{"compound": "amorphous oxide with a metal composition of In:Ga:Zn = 1:2:1", "system": "H atom (of a hydroxyl; nearest O at 0.974 and 1.70 Å; its O has Zn at 1.98 Å (which has 4 O), Zn at 2.07 Å (4 O)) at interstitial H (charge -1; as a hydroxyl; nearest metals Zn at 2.5 Å, Zn at 2.5 Å, Ga at 2.6 Å, Ga at 2.6 Å and Ga at 2.9 Å)", "method": "LAK on r2SCAN geometries", "remark": "such values missed their lab check, which had only other elements; a learned potential made the glass; metals trap two of the electrons, and in HSE06 such forms are almost never as stable as charge +1; includes a lasting rearrangement of the glass", "²H quadrupole coupling C_Q (eQV_zz/h) [MHz]": 0.255, "quadrupolar asymmetry parameter η_Q": 0.04}
{"compound": "a single In adatom at an A step (with a square microfacet) of Ru(0001)", "method": "RPBE", "remark": "the same calculation in r2SCAN+rVV10 missed its lab check on barriers", "terrace migration energy for hopping, upper terrace [eV]": 0.065, "hopping activation energy along the base of the step [eV]": 0.327, "E_a for step descent by hopping (initial state at the upper step edge) [eV]": 0.103, "Schwoebel barrier for hopping over the step edge (descent saddle less terrace saddle) [eV]": 0.209}
{"compound": "reaction Cu(P(CH3)3)(acac)(g) + 7/2 O3(g) → Cu(s) + CH3C(O)CHCO(g) + P(CH3)3(g) + CO2(g) + 7/2 O2(g) + 3/2 H2O(g)", "system": "acac: acetylacetonate", "method": "rev-vdW-DF2", "remark": "this method missed its lab check, putting depositions too far uphill", "electronic energy change of the reaction, ΔE [eV]": -10.44, "Δ_rG at 200 °C, p_i = 1 bar for every gas [eV]": -13.02, "Δ_rG at 300 °C, p_i = 1 bar for every gas [eV]": -13.54, "Δ_rG at 400 °C, p_i = 1 bar for every gas [eV]": -14.05}
{"compound": "surface reaction SiH3Cl* → SiH3* + Cl* on the silicon-terminated (111) face of C54-phase TiSi2 at an initial C6H6 coverage of 1.7 per nm²", "system": "slab cell with a surface area of 1.82 nm²", "method": "optB88-vdW//rev-vdW-DF2", "remark": "the same calculation in rev-vdW-DF2 missed its lab check on clean surfaces' barriers; a pose with a barely broken bond is lower; an adsorbed state may be short-lived; only an estimate, as no saddle converged", "intrinsic activation energy of the surface step, from the adsorbed reactant [eV]": 0.21}
{"compound": "an uncharged 180° domain wall in an SnS-type monolayer of GeSe", "system": "at -2% strain along the armchair axis with the other axis held, started between two rows, two walls per 6 cells", "method": "r2SCAN+rVV10", "remark": "not checked against measurements; the wall may be at a saddle, and functionals differ widely", "domain wall energy (negative if stripe domains are favored) [meV/Å]": 156.02, "ratio of the peak polar displacement between domain walls to that of the monodomain layer": 1}
{"compound": "bare wurtzite ZnO(10-10)", "system": "ordered monolayer of the phosphonic acid C2H7O3P (R-PO(OH)2 → RPO3H* + H*, R = ethyl, H* on a surface anion), 2.98 × 10¹⁴ molecules/cm², 1 per cell", "method": "optB88-vdW on rev-vdW-DF2 geometries", "remark": "this kind of calculation missed its lab check; such changes were mostly too negative", "change in work function after coating, taken as the vacuum-level step with band bending neglected [eV]": -0.59}
{"compound": "fluorine incorporated in place of oxygen in an amorphous oxide of In, Ga and Zn in the atomic ratio 1:3:2", "system": "avg. over sites", "method": "HISS", "remark": "a learned potential made the glass; not checked against measurements; some of its traps are shallow in r2SCAN, and may ionise in a larger cell", "(+1/−1) defect level below the bottom of the conduction band [eV]": -0.08}
{"compound": "one Cr atom on free-standing monolayer 1H-MoS2 with two S vacancies, one in each face and as close as they can be, at 6% biaxial tension", "method": "HSE06+rVV10 on r2SCAN+rVV10 geometries", "remark": "the same calculation in r2SCAN+rVV10 missed its lab check", "binding energy at the most stable site, relative to the free atom (positive = bound) [eV]": 3.85, "saddle-point energy for permeation relative to the free atom [eV]": -3.21, "energy relative to an adatom on the pristine sheet at its deepest site [eV]": -1.54, "ΔE_TS for passing through the sheet (ref. adatom on pristine sheet) [eV]": -0.90}